DFT results

## double perovskite LiLa₂SbO₆
HSE06 results
net magnetization: 0.00 μB/atom

## Ca2LaIr (Cmcm)
vdW-DF-cx results
volume per atom: 29.9 Å3/atom

## NbVP (No. 62)
r2SCAN results
formation energy: -0.99 eV/atom

## MgHfN₂(101̄4) surface (No. 166)
r2SCAN results
ionization potential (IP): 4.21 eV

## ZrNbO₄ (No. 12)
r2SCAN+rVV10 results
crystallographic density D_x: 4.93 g/cm³
E_hull (compound itself excluded from the hull): 134 meV/atom
cohesive energy E_c: 7.21 eV/atom

## SnSe₅(100) surface (No. 12)
r2SCAN results
ionization potential (IP): 6.07 eV

## CaCr2O4 (Pnma), (101) surface
r2SCAN results
γ_surf: 1.97 J m-2

## CsRbO₆ (No. 140)
r2SCAN+rVV10 results
remark: the magnetic order is undecided
net magnetization: 0.12 μB/atom

## MgNi₃Si₂ (No. 194), pair: Mg Si
a learned potential results
lowest energy to swap two atoms with a machine-learned force field (MLFF-optimized cells, not reoptimized by DFT): 1.74 eV
MLIP energy of the most stable alternative ordering relative to the crystal (smallest cells, or any cell if clearly below the crystal, relaxed with the MLIP but not DFT): 115 meV/atom

## Sr3Rh(CN)3 (P63/m)
HSE06 results
computed direct gap E_g^dir: 1.81 eV

## PtSnO₄ (No. 65), temperature: 300
HSE06 results
maximum directional lattice thermal conductivity κ_lat at room temperature (BTE with HSE06 force constants): 91.27 W m⁻¹ K⁻¹
average isotopically pure lattice thermal conductivity at room temperature (BTE, HSE06): 57.89 W m⁻¹ K⁻¹
relative weight of the four-phonon channel in the scattering of phonons that carry heat, from HSE06-based Boltzmann transport at room temperature: 9.1 %
phonon mean free path at 50% cumulative lattice thermal conductivity at room temperature (BTE, HSE06): 95.5 nm
300 K lattice thermal conductivity (LTC) along a from the Peierls–Boltzmann equation using HSE06: 40.41 W m⁻¹ K⁻¹
κ_ph,b (300 K, HSE06 BTE): 35.40 W m⁻¹ K⁻¹

## BiSc3(BO3)4 (R3), temperature: 300
r2SCAN results
lattice thermal conductivity along the most conductive direction at room temperature (r2SCAN): 3.59 W m⁻¹ K⁻¹
average lattice thermal conductivity κ_L at room temperature without isotope scattering (Boltzmann transport equation, r2SCAN): 3.45 W m⁻¹ K⁻¹
four-phonon scattering rate of heat-carrying phonons normalized to their total rate at room temperature (Boltzmann equation, r2SCAN functional): 12.7 %
phonon MFP at 50% of cumulative κ_L at room temperature from the Boltzmann transport equation with r2SCAN: 7.8 nm
lattice thermal conductivity κ_a at room temperature from r2SCAN BTE calculations: 3.33 W m⁻¹ K⁻¹
BTE-calculated b-direction phonon thermal conductivity κ_ph at room temperature in r2SCAN: 3.33 W m⁻¹ K⁻¹